Al1 N7 O2 Si5 Sr1 [P1, no. 1]
functional: r2SCAN + spin-orbit coupling
valence-band spin splitting Δ_v: 0.00 meV
spin splitting of the conduction band: 0.00 meV

Au1 Ca5 Pt4 [P4/mmm, no. 123]
functional: r2SCAN
ε′(633 nm): -15
imaginary permittivity ε″ at 633 nm: 13

RbCoNpS3 [P21/m]
functional: r2SCAN+rVV10
ΔH_f: -1.43 eV per atom

B4 Pd1 Y1 [I4/mmm, no. 139]
functional: r2SCAN
average QTAIM charge of Y: 1.89 e
average QTAIM charge of Pd: -0.48 e
average QTAIM charge of B: -0.35 e

C12H18N2O3S [P-1]
functional: r2SCAN+rVV10
electron effective mass along a direction 7° from [100]: 1.7 m0
electron effective mass at 7° from the b axis: 12 m0

Pb1 Pu3 Rb3 Se8 [R3̄m, no. 166]
functional: r2SCAN+rVV10
average Bader volume of Rb: 29.5 Å^3
average Bader volume of Pb: 25.8 Å^3
average Bader volume of Pu: 20.8 Å^3
average Bader volume of Se: 38.4 Å^3

Fr1 Li1 Mo1 O4 [F4̄3m, no. 216]
functional: r2SCAN+U
average QTAIM charge of Fr: 0.92 e
average QTAIM charge of Li: 0.90 e
average QTAIM charge of Mo: 2.74 e
average QTAIM charge of O: -1.14 e

Al3 Hf2 Ir2 Ni1 Zr1 [Amm2, no. 38]
functional: r2SCAN
intraband plasma frequency: 3.67 eV
v_F,rms: 4.41 ×10⁵ m/s
λ × ρ_0: 18.3 ×10⁻¹⁶ Ω m²
plasma frequency along the direction where it is lowest: 1.79 eV
ω_p,max: 5.82 eV
ρ_0λ along the best axis: 7.72 ×10⁻¹⁶ Ω m²

Cl6 Sr1 Tl1 U1 [P3̄1c, no. 163]
functional: r2SCAN+U
electric field gradient (EFG) V_zz at thallium nuclei: 1.78 ×10²¹ V/m²
η of the EFG at Tl: 0.00
electric field gradient (EFG) V_zz at strontium nuclei: 2.05 ×10²¹ V/m²
η of the EFG at Sr: 0.00
absolute value of the nuclear quadrupole coupling constant of strontium: 15.1 MHz
highest pure quadrupole resonance frequency of strontium: 2.52 MHz

Be2 Br8 Pt1 [C2/m, no. 12]
functional: r2SCAN+rVV10
energy above hull (E_hull): 24 meV/atom
cohesive energy E_c: 3.08 eV per atom
calculated density: 4.83 g/cm^3
formation energy with SOC: -0.736 eV per atom

H2 O6 P2 Zr1 [P3̄m1, no. 164]
functional: r2SCAN+rVV10 shifted to the HSE06 gap
direct optical absorption onset E_onset at 1 μm⁻¹: 6.56 eV
calculated excess of the optical onset over the energy gap: 0.51 eV
direct optical absorption onset E_onset at 10 μm⁻¹: 6.86 eV
absorption coefficient at 589 nm from direct transitions: 0.00 per μm
ideal solar cell efficiency for a 0.5 μm thick absorber with direct absorption only: 0.0 %

Au2 O4 Sr1 [I4₁/a, no. 88]
functional: r2SCAN
effective mass of electrons: 2.90 m0

LaCuAl4 [Cmcm]
functional: r2SCAN
ε′(633 nm): -4.4
imaginary permittivity ε″ at 633 nm: 32

Ca1 Cr4 O8 [R3̄m, no. 166]
functional: r2SCAN+U
reflectance (λ = 450 nm): 13 %
reflectance (λ = 550 nm): 9 %
reflectance (λ = 633 nm): 10 %
reflectance (λ = 650 nm): 10 %

Mn2 O8 P2 Sr1 [P1̄, no. 2]
functional: r2SCAN+U
elastic constant C11: 127 GPa
elastic constant C12: 59.2 GPa
elastic constant C13: 55.7 GPa
elastic constant C22: 127 GPa
elastic constant C23: 74.4 GPa
elastic constant C33: 132 GPa

Au1 Pt2 Sc1 [I4/mmm, no. 139]
functional: r2SCAN
volume-normalised absorption cross-section of a small spherical particle in water over 400–700 nm: 12 μm²/μm³
volume-normalised absorption cross-section of a small spherical particle in water over 700–1350 nm: 3.5 μm²/μm³

Ba1 La1 Pd4 Sn2 [P6̄m2, no. 187]
functional: r2SCAN
g(E_F): 0.62 per eV per atom

Mg1 Pd3 Sr2 Zn4 [P4̄m2, no. 115]
functional: r2SCAN
intraband plasma frequency: 4.97 eV
v_F,rms: 6.60 ×10⁵ m/s
λ × ρ_0: 14.4 ×10⁻¹⁶ Ω m²
plasma frequency along the direction where it is lowest: 4.68 eV
ω_p,max: 5.11 eV
ρ_0λ along the best axis: 13.1 ×10⁻¹⁶ Ω m²

Sr6IrAg [P-31c]
functional: r2SCAN
shear modulus μ: 8.5 GPa
E: 21.9 GPa
Poisson's coefficient ν: 0.28
calculated density: 3.86 g/cm^3
bulk modulus −V(∂P/∂V): 17.0 GPa
universal anisotropy index A^U: 0.32

Li2 Np1 Rb2 Te4 [C2/m, no. 12]
functional: r2SCAN+rVV10
effective hole mass parallel to b: 0.73 m0
m_h* (∥ a): 1.8 m0
hole effective mass m_h* normal to the (001) plane: 15 m0

Mg1 Pd2 Si2 [Fmmm, no. 69]
functional: r2SCAN
reflectance (λ = 450 nm): 55 %
reflectance (λ = 550 nm): 66 %
reflectance (λ = 633 nm): 64 %
reflectance (λ = 650 nm): 62 %

As2 Ba4 Cl1 I1 [P2/m, no. 10]
functional: r2SCAN+rVV10
effective mass of electrons: 0.47 m0

Fe1 Np1 Rh2 [P4/mmm, no. 123]
functional: r2SCAN
reflectance (λ = 450 nm): 49 %
reflectance (λ = 550 nm): 53 %
reflectance (λ = 633 nm): 52 %
reflectance (λ = 650 nm): 51 %

F8 Hg1 In1 Li2 [I4̄m2, no. 119]
functional: r2SCAN
average volume per atom: 12.7 A^3/atom

Ga2GeTe4 [I-4]
functional: r2SCAN+rVV10
band gap pressure coefficient: -153 meV/GPa
calculated volumetric deformation potential of the energy gap: 4.19 eV
calculated change in the smallest direct energy gap per unit volumetric strain: 1.83 eV
bulk modulus −V(∂P/∂V): 27.4 GPa

Ac1 Co2 Cs2 O6 [R3̄m, no. 166]
functional: r2SCAN+U
calculated band gap with SOC: 0.00 eV

Ca2PdSi3 [Fmmm]
functional: r2SCAN
shear modulus μ: 46.4 GPa
E: 116 GPa
Poisson's coefficient ν: 0.24
calculated density: 3.61 g/cm^3
bulk modulus −V(∂P/∂V): 69.2 GPa
universal anisotropy index A^U: 0.66

V3WCr2 [P4/mmm]
functional: r2SCAN
ε_2^inter(0.5 eV): 75
ε_2^inter(0.75 eV): 33
ε_2^inter(1 eV): 24
ε_2^inter(1.25 eV): 19
ε_2^inter(1.5 eV): 25
ε_2^inter(2 eV): 29

C₃₀H₂₈CuN₈O₆S₂ [P1̄, no. 2]
functional: r2SCAN+rVV10
shear modulus μ: 4.2 GPa
E: 11.2 GPa
Poisson's coefficient ν: 0.35
calculated density: 1.59 g/cm^3
bulk modulus −V(∂P/∂V): 11.5 GPa
universal anisotropy index A^U: 2.4

Ga1 Mg1 Sr2 [Fm3̄m, no. 225]
functional: r2SCAN
NN Sr–Ga separation: 3.47 Å
NN Sr–Mg separation: 3.47 Å

Cs1 F6 Mg1 Pu1 [Imma, no. 74]
functional: r2SCAN+U
magnetization: 0.38 T

Mg5 Sc4 Zr1 [P4/mmm, no. 123]
functional: r2SCAN
magnetization M: 0.00 μB per atom